Calculated properties

[transition-state theory on r2SCAN+rVV10] W adatom on Cu(110) (remark: this method missed its lab check on barriers; the adatom is metastable, as it's lower once it enters or rearranges the surface; functionals disagree on its spin): per-path rate constant for hopping in the direction with the second-lowest barrier at 25 °C = 2e-17 s⁻¹, per-path rate constant for hopping in the direction with the second-lowest barrier at 100 °C = 1.5e-11 s⁻¹, per-path rate constant for hopping in the direction with the second-lowest barrier at 250 °C = 7.2e-05 s⁻¹, per-path rate constant for hopping in the direction with the second-lowest barrier at 400 °C = 0.37 s⁻¹
[r2SCAN+rVV10] wurtzite AlN with Zn on 8.33% of the cation sites and Si on 8.33% of the cation sites, (0001) film at -3% biaxial strain, one quasi-random Al40Zn4Si4N48 cell: effective coordination of Al atoms = 3.9, mean bond distance of Al to its bonded neighbours = 1.855 Å, effective coordination of Zn atoms = 4.0, mean bond distance of Zn to its bonded neighbours = 1.979 Å, effective coordination of Si atoms = 4.0, mean bond distance of Si to its bonded neighbours = 1.757 Å
[ωB97M-V//PBE0-D3(BJ)] gas-phase reaction ScCl → Sc + Cl (remark: not checked against measurements; spin-contaminated; a ground state's spin is unsure): bond dissociation enthalpy, ΔH_298 = 439.8 kJ mol⁻¹, reaction Gibbs energy, Δ_rG, at T = 298 K and p = 1 bar = 408 kJ mol⁻¹, reaction Gibbs energy, Δ_rG, at T = 500 K and p = 1 bar = 387 kJ mol⁻¹, reaction Gibbs energy, Δ_rG, at T = 700 K and p = 1 bar = 365 kJ mol⁻¹
[r2SCAN+rVV10//PBE0-D3(BJ)] the gas-phase reaction Al(CH3O)Cl2 → Al(HCHO)Cl2 + H (remark: not checked against measurements): 298 K enthalpy of reaction = 379.4 kJ mol⁻¹